First-principles data

crystal; system; theory; remark; result
amorphous HfO₂ with 6.7 OH/nm²; "reaction C4H11O3Si* + H2O → Si(nBu)(OH)3 + OH* at a full inhibitor layer of butyltrihydroxysilane (bound by Si(nBu)(OH)3 + OH* → SiC4H11O3* + H2O; 4.2 per nm²), 1.19 nm² of surface per supercell"; ωB97M-V//r²SCAN+rVV10; "r2SCAN+rVV10 missed its lab check on layers' densities and losses; a higher saddle may lie on the way; a lower path may exist; one patch of a glass that a learned potential made; the reference surface relaxed to a lower form"; "surface reaction barrier starting from the adsorbed state 1.16 eV; transition-state level, with the zero of energy at the separated reactants 0.31 eV"
amorphous SiO2 with 4.1 OH per nm²; "reaction [C6H5O]* + MoO2Cl2 → Cl* + [C6H5O]MoO2Cl at a full inhibitor layer of phenol (bound by phenol + OH* → C6H5O* + H2O; 4.1 per nm²), less one molecule per cell,, 1.45 nm² cell"; r²SCAN+rVV10; "not checked against measurements; one patch of a glass that a learned potential made; the slab has a lower form"; "transition-state level, with the zero of energy at the separated reactants 1.21 eV; surface reaction barrier starting from the adsorbed state 1.80 eV; reaction energy to the adsorbed products, relative to the separated reactants 0.25 eV; ΔE_rxn (separated reactants → separated products) 0.76 eV"
bare TiN(100) slab; "reaction C3H7Cl2Si* + H2 → C3H8Cl2Si + H* at a full inhibitor layer of trichloro(propyl)silane (bound by Si(nPr)Cl3 → SiC3H7Cl2* + Cl*; 1.7 per nm²), 1.78 nm² of surface per supercell"; r²SCAN+rVV10; -; transition-state Bader charge of the reacting Si atom 2.27 e